DFT results

With HSE, we obtain for Bi1 Na1 O6 Zr2 (Imm2, No. 44) a calculated smallest direct gap of 4.479 eV.

Calculations on K4SiGeP4 (I222) (+2% uniaxial strain along [001]) with r2SCAN+D3(BJ) yield a calculated smallest direct gap of 1.750 eV.